DFT results

crystal & space group & system & functional & remark & substitution energy [eV] \\
\hline
V$_{7}$Rh & I4/mmm & Cr-for-vanadium substitution (next to 1 Rh and 13 V), 1 in every 28 substituted & PBEsol & - & -0.02 \\
Hf$_{3}$Co$_{4}$Ge$_{2}$Si$_{2}$ & C2/m & vanadium-for-Hf substitution (6-fold site), 1 in every 9 substituted & MACE-MPA-0 (machine-learned potential) & - & 1.56 \\
Ag$_{2}$CuAsO$_{4}$ & P1 & S-for-O substitution (site 3 of 4), 1 in every 16 substituted & AM05 & doubtful: it includes the strain energy of another functional's geometry & 1.21 \\
TaWMo2Se8 & P-6m2 & Hf substituting for Mo, 1 in 6 & PBEsol & doubtful: it includes the strain energy of another functional's geometry & -0.86 \\